First-principles data

[r2SCAN meta-GGA] an O vacancy with added H near the interface of amorphous HfO2 on amorphous Al2O3, 1.9 Å into the amorphous Al2O3 from interface 1 (remark: one site in one model; not checked against measurements): binding energy relative to interstitial H 4.6 Å into amorphous Al2O3, bound positive, Fermi level at the amorphous HfO2 conduction band edge = -0.50 eV